DFT results

When Cmcm LaRh(001) on Pca21 PtGeSe(010) is calculated with r2SCAN+rVV10, the shortest film–substrate distance is 2.53 angstrom and the interface dipole (ID) is -2.25 eV. When the Zr<sub>5</sub>P<sub>2</sub>Se<sub>4</sub> homobilayer is calculated with r2SCAN+rVV10 (remark: this method failed a lab check: work of separation), the work of separation W<sub>sep</sub> is 0.384 J/m2. When TaNi<sub>2</sub> on top of AlGaN<sub>2</sub>(000-1) is calculated with r2SCAN, the interface energy per unit area is 1.13 J/m2. We ran r2SCAN+rVV10 with HSE06 band edges on an Ir(001) coating on CaO(001) and found that its electron barrier height is 2.68 eV. We ran r2SCAN with HSE06 band edges on a-Al<sub>2</sub>O<sub>3</sub> covered by crystalline Ta<sub>3</sub>Ag, interfacial oxygen 7 nm⁻² (remark: a learned potential made the glass; doubtful) and found that its hole barrier height is 4.089 eV. When F-43m ZnSe(110) on P6322 SrTa4O11(11-20) is calculated with r2SCAN+rVV10, the shortest film–substrate distance is 1.88 angstrom. We ran r2SCAN+rVV10 with HSE06 band edges on a P2<sub>1</sub>2<sub>1</sub>2<sub>1</sub> As<sub>2</sub>O<sub>5</sub>(100)/I-42d ZnSnAs<sub>2</sub>(100) junction and found that its VBO (As<sub>2</sub>O<sub>5</sub> − ZnSnAs<sub>2</sub>) is -4.01 eV and its CBO (As<sub>2</sub>O<sub>5</sub> − ZnSnAs<sub>2</sub>) is -0.86 eV. We ran r2SCAN+rVV10 on an Ir(001) coating on Sb<sub>2</sub>O<sub>3</sub>(100) and found that its interfacial distance is 2.03 angstrom. When an I4/mmm Ba<sub>3</sub>In<sub>2</sub>O<sub>6</sub>(001)/Pm-3m ScF<sub>3</sub>(100) junction is calculated with r2SCAN+rVV10 with HSE06 band edges, the VBO (Ba<sub>3</sub>In<sub>2</sub>O<sub>6</sub> − ScF<sub>3</sub>) is 3.44 eV and the CBO (Ba<sub>3</sub>In<sub>2</sub>O<sub>6</sub> − ScF<sub>3</sub>) is -3.24 eV. When a P4/nmm AgLaOS(001)/Pnma Ca<sub>2</sub>Si(001) junction is calculated with r2SCAN+rVV10 with HSE06 band edges, the VBO (AgLaOS − Ca<sub>2</sub>Si) is -1.43 eV and the CBO (AgLaOS − Ca<sub>2</sub>Si) is 0.29 eV. We ran r2SCAN+rVV10 with HSE06 band edges on a P-3m1 La<sub>2</sub>O<sub>2</sub>S(0001)/P-3m1 Ge<sub>2</sub>Sb<sub>2</sub>Te<sub>5</sub>(0001) junction and found that its VBO (La<sub>2</sub>O<sub>2</sub>S − Ge<sub>2</sub>Sb<sub>2</sub>Te<sub>5</sub>) is -0.96 eV and its CBO (La<sub>2</sub>O<sub>2</sub>S − Ge<sub>2</sub>Sb<sub>2</sub>Te<sub>5</sub>) is 2.79 eV. When a film of Pm-3n Mo<sub>3</sub>Si(100) on I4/mmm MoSi<sub>2</sub>(001) is calculated with r2SCAN+rVV10, the W<sub>sep</sub> is 4.38 J/m2, the shortest film–substrate distance is 2.52 angstrom and the contact potential difference is -0.70 eV. When a HfSSe/Mo<sub>0.25</sub>W<sub>0.75</sub>Se<sub>2</sub> heterobilayer is calculated with r2SCAN+rVV10 with HSE06 band edges, the CBO (HfSSe − Mo<sub>0.25</sub>W<sub>0.75</sub>Se<sub>2</sub>) is -1.151 eV. When Pnma Ni<sub>2</sub>Si(100)/F-43m BAs(110) is calculated with r2SCAN+rVV10 with HSE06 band edges (remark: this method failed a lab check: a barrier's change between two metals on one substrate), the electron barrier height is 1.34 eV and the hole barrier height is 0.41 eV. We ran r2SCAN+rVV10 on a film of Pm-3n Nb<sub>3</sub>Te(100) on Fdd2 Sr<sub>3</sub>P<sub>4</sub>(010) and found that its shortest film–substrate distance is 2.44 angstrom and its interface dipole (ID) is 1.13 eV. When P42/nmc HfO2(001) on Fm-3m CaO(100) is calculated with r2SCAN+rVV10 with HSE06 band edges, the VBO (HfO<sub>2</sub> − CaO) is -2.00 eV and the CBO (HfO<sub>2</sub> − CaO) is -1.01 eV. When Al0.75Ga0.25Sb/Al0.375Ga0.625Sb on GaAs0.125Sb0.875(001) is calculated with HSE06 + SOC, the CBO (Al<sub>0.375</sub>Ga<sub>0.625</sub>Sb − Al<sub>0.75</sub>Ga<sub>0.25</sub>Sb) is -0.035 eV, the VBO (Al<sub>0.75</sub>Ga<sub>0.25</sub>Sb − Al<sub>0.375</sub>Ga<sub>0.625</sub>Sb) is -0.173 eV, the computed energy gap of Al<sub>0.75</sub>Ga<sub>0.25</sub>Sb is 1.258 eV and the computed energy gap of Al<sub>0.375</sub>Ga<sub>0.625</sub>Sb is 1.050 eV. We ran r2SCAN+rVV10 on P63/mmc Zr2InN(0001) on P4/nmm CaHBr(001) (remark: this method failed a lab check: work of separation) and found that its W<sub>sep</sub> is 0.65 J/m2. We ran r2SCAN+rVV10 on R-3m YOF(01-12) on P63/mmc Ti(0001) (remark: an idealized interface; this method failed its lab check) and found that its static (relaxed-ion) inverse interfacial capacitance is -1.3 m²/F and its extra SiO₂-equivalent thickness with electronic and lattice screening is -0.4 angstrom. When a film of P6<sub>3</sub>/mmc Hf(10-10) on Pmc2<sub>1</sub> AlGaN<sub>2</sub>(010) [wurtzite (10-10)] is calculated with r2SCAN+rVV10 (remark: this method failed a lab check: work of separation), the W<sub>sep</sub> is 4.30 J/m2. We ran r2SCAN on Cr on top of ZnS(110) and found that its interface energy per unit area is 1.71 J/m2. When Sr(111) on KCl(001) (rock salt structure) is calculated with r2SCAN+rVV10, the interfacial distance is 3.43 angstrom. We ran r2SCAN+rVV10 with HSE06 band edges on Pm-3m LaZn(110) on P4mm PbTiO3(100) (remark: this method failed a lab check: a barrier's change between two metals on one substrate) and found that its electron barrier height is 0.21 eV and its hole barrier height is 2.65 eV. We ran r2SCAN with HSE06 band edges on TiC on top of Si(111) (remark: this method failed its lab check) and found that its electron barrier height is 0.44 eV and its hole barrier height is 0.68 eV. When a F-43m BeSe(110)/I-42d CuGaS<sub>2</sub>(110) junction, coincidence cell 2 is calculated with r2SCAN+rVV10 (remark: this method missed its lab check), the VBO (BeSe − CuGaS<sub>2</sub>) is -0.85 eV and the CBO (BeSe − CuGaS<sub>2</sub>) is 0.80 eV. When a HfNCl/TeO<sub>2</sub> heterobilayer is calculated with r2SCAN+rVV10 with HSE06 band edges, the CBO (HfNCl − TeO<sub>2</sub>) is -1.157 eV. We ran r2SCAN+rVV10 with HSE06 band edges on a Cmce P(010)/Pm-3m LaAlO<sub>3</sub>(110) junction and found that its VBO (P − LaAlO<sub>3</sub>) is 2.66 eV and its CBO (P − LaAlO<sub>3</sub>) is -1.82 eV. When WSi2 on Ge(110) is calculated with r2SCAN with HSE06 band edges, the electron barrier height is 0.57 eV and the hole barrier height is 0.09 eV. When a Fm-3m LiCl(100)/I-42m Zr<sub>3</sub>GeO<sub>8</sub>(001) junction is calculated with r2SCAN+rVV10 with HSE06 band edges, the VBO (LiCl − Zr<sub>3</sub>GeO<sub>8</sub>) is 0.12 eV and the CBO (LiCl − Zr<sub>3</sub>GeO<sub>8</sub>) is 2.30 eV. When a film of P4mm BaTiO<sub>3</sub>(110) (distorted by relaxation) on monolayer WS<sub>2</sub> is calculated with r2SCAN+rVV10 (remark: it rests on a soft mode; an idealized interface; this method failed its lab check), the static (relaxed-ion) inverse interfacial capacitance is 9.7 m²/F and the extra SiO₂-equivalent thickness with electronic and lattice screening is 3.3 angstrom. When a-Al<sub>0.9</sub>Zn<sub>0.1</sub>O<sub>1.24</sub>N<sub>0.14</sub>/4H-SiC is calculated with dielectric-dependent PBE0 (remark: a learned potential made the glass), the computed energy gap of the insulator is 6.019 eV. When a film of P4/nmm SmSF(001) on F-43m GaP(100) is calculated with r2SCAN+rVV10, the W<sub>sep</sub> is 1.02 J/m2, the shortest film–substrate distance is 2.57 angstrom and the interface dipole (ID) is -0.03 eV.